DFT results

1. AgInSTe (space group I2$_{1}$2$_{1}$2$_{1}$, orthorhombic): MACE-MPA-0 (machine-learned potential) B$_{0}$ 40 GPa